Ga3Al3N4Sb2 (P3m1) was studied in MACE-MPA-0 (machine-learned potential), where its formation energy equals -0.59 eV per atom.
Pt2MoS6 (C2/m, no. 12) was studied in LDA (remark: doubtful: it includes the strain energy of another functional's geometry), where its formation energy equals -0.41 eV per atom.
Within vdW-DF3-opt1, Hf4C2AsSe (P-6m2, no. 187) (remark: doubtful: it includes the strain energy of another functional's geometry) is found to have a formation energy of -1.17 eV per atom.
Within GGA-PBEsol, ZrSi2GeO8 (Cm, no. 8) is found to have a formation energy of -2.53 eV per atom.
Within HSE06, Li2HgSiS3Se (Cm, no. 8) is found to have a formation energy of -0.92 eV per atom.
Within r2SCAN+rVV10, Ba2HfMoO6 (Fm-3m) (remark: doubtful: it includes the strain energy of another functional's geometry) is found to have a formation energy of -3.23 eV per atom.
Fe4CoPt3B4 (Amm2, no. 38) was studied in PET-OMat-S (machine-learned potential), where its formation energy equals -0.12 eV per atom.
Within LDA, AgCu5Sn2 (Pmm2) (remark: doubtful: it includes the strain energy of another functional's geometry) is found to have a formation energy of 0.02 eV per atom.
SrNiGe3 (I4mm, no. 107) was studied in r²SCAN, where its formation energy equals -0.47 eV per atom.
Within rVV10, MnCoNi2 (C2/m) (remark: doubtful: it includes the strain energy of another functional's geometry) is found to have a formation energy of 0.06 eV per atom.
Within rev-vdW-DF2, V2Zr2S5Se3 (Pm) is found to have a formation energy of -1.17 eV per atom.
Within SevenNet-0 (machine-learned potential), LaCu2BiO2Se2 (Cmm2) is found to have a formation energy of -1.35 eV per atom.
Co3PdTe8 (C2/m, no. 12) was studied in GGA-PBEsol, where its formation energy equals -0.28 eV per atom.
La2Nb2SiO9 (C2/m, no. 12) was studied in r²SCAN, where its formation energy equals -3.31 eV per atom.
AgCu4AuSn2 (Pmm2) was studied in PET-OMat-S (machine-learned potential), where its formation energy equals 0.00 eV per atom.
Within SCAN, PtMoS4 (C2/m, no. 12) (remark: doubtful: it includes the strain energy of another functional's geometry) is found to have a formation energy of -0.44 eV per atom.
ordered Zn0.2Hg0.8Se0.4Te0.6 (C2/m, no. 12) was studied in PET-OMat-S (machine-learned potential), where its formation energy equals -0.06 eV per atom.
Within GGA-PBEsol, PuRhGa (P-62m, no. 189) (remark: not the ground state) is found to have a formation energy of -0.72 eV per atom.
Ce3Te4 (I-43d, no. 220) was studied in HSE06 (remark: doubtful: it includes the strain energy of another functional's geometry), where its formation energy equals -1.73 eV per atom. Experiment gives it a formation enthalpy of -1140 kJ/mol (calorimetry).
CaGa2GeO6 (R-3, no. 148) was studied in MACE-MPA-0 (machine-learned potential), where its formation energy equals -2.21 eV per atom.
RbAuO2 (Cmcm) was studied in MACE-MPA-0 (machine-learned potential), where its formation energy equals -0.93 eV per atom.
Al5Ga3Sb4As4 (Cm) was studied in r²SCAN, where its formation energy equals -0.20 eV per atom.
PbCdSn2Se4 (Cmme, no. 67) was studied in r²SCAN (remark: doubtful: it includes the strain energy of another functional's geometry), where its formation energy equals -0.50 eV per atom.
Zn2SSe (Cm) (Cm order with 44% unlike pairs) was studied in PET-OMat-S (machine-learned potential), where its formation energy equals -0.75 eV per atom.